At the r2SCAN+U level, MoSi2O7 in #9 shows a calculated bandgap of 3.85 eV.